WSSe (space group R3m), -0.75% biaxial strain in the (0001) plane by PBE+D3(BJ) -> E_strain 1.830 meV atom⁻¹, mean in-plane stress σ∥ (positive = tensile) -2.045 GPa
Mg2AsI (space group R3m), +3% uniaxial strain along [11-20], other dimensions held by MACE-MPA-0 (machine-learned potential) -> E_strain 5.587 meV atom⁻¹, σ (uniaxial, tension positive) 1.797 GPa
SnGe3 (space group P3m1), +1.2% uniaxial strain along [0001] by PBEsol -> E_strain 1.321 meV atom⁻¹, σ (uniaxial, tension positive) 1.444 GPa
InGa3O6 (space group Cm), -3% uniaxial strain along [100] by vdW-DF2 -> E_strain 3.998 meV atom⁻¹, σ (uniaxial, tension positive) -3.309 GPa
PbSn4Se5 (space group I4/mmm), +2.4% uniaxial strain along [100] by PBE -> E_strain 2.533 meV atom⁻¹, σ (uniaxial, tension positive) 1.157 GPa
WSiC2 (space group P3m1), +0.75% biaxial strain in the (0001) plane by PET-OMat-S (machine-learned potential) -> E_strain 1.896 meV atom⁻¹, mean in-plane stress σ∥ (positive = tensile) 3.355 GPa
AgAu2 (space group Immm), -1.5% biaxial strain in the (001) plane by PET-OMat-S (machine-learned potential) -> E_strain 3.042 meV atom⁻¹, mean in-plane stress σ∥ (positive = tensile) -1.769 GPa
TiZrGe (space group Cmcm), +2.4% biaxial strain in the (001) plane by PBEsol -> E_strain 15.71 meV atom⁻¹, mean in-plane stress σ∥ (positive = tensile) 5.779 GPa
In5PAs4 (space group I-4m2), -1.5% uniaxial strain along [110] by r2SCAN -> E_strain 1.046 meV atom⁻¹, σ (uniaxial, tension positive) -0.772 GPa
WMo3 (space group R-3m), -1.2% uniaxial strain along [1-100] by EAM (force field) -> E_strain 2.450 meV atom⁻¹, σ (uniaxial, tension positive) -4.179 GPa
Cd2SeTe (space group P3m1), +0.8% biaxial strain in the (0001) plane by PBE+D3(BJ) -> E_strain 0.875 meV atom⁻¹, mean in-plane stress σ∥ (positive = tensile) 0.555 GPa
ZrTaNbN3 (space group Amm2), +0.75% uniaxial strain along [100] by PET-OMat-S (machine-learned potential) -> E_strain 0.854 meV atom⁻¹, σ (uniaxial, tension positive) 3.219 GPa
AlTaSe2Te2, two-dimensional structure, +3% uniaxial strain along a shortest lattice vector by PBE (remark: doubtful) -> E_strain -1.217 meV atom⁻¹
hafnium carbide (space group R3m), +2.4% biaxial strain in the (11-20) plane by PBEsol -> E_strain 9.714 meV atom⁻¹, mean in-plane stress σ∥ (positive = tensile) 4.577 GPa
In2TaVO8 (space group Amm2), +1.2% uniaxial strain along [010] by MACE-MPA-0 (machine-learned potential) -> E_strain 0.811 meV atom⁻¹, σ (uniaxial, tension positive) 1.482 GPa
Pb2SSe (space group R-3m), -1.2% biaxial strain in the (10-10) plane by PBE -> E_strain 2.133 meV atom⁻¹, mean in-plane stress σ∥ (positive = tensile) -1.010 GPa